Simulation summary

Task: estimate the DFT-LDA result for TaWSe2Te2 (P3m1, trigonal) ((0001) biaxial strain, ε∥ = +1%, ε⊥ = 0).
Answer: calculated bandgap energy 0.00 eV

Task: estimate the revPBE0 result for Sn3Pb2SeTe4 (C2/m, monoclinic).
Answer: calculated bandgap energy 1.04 eV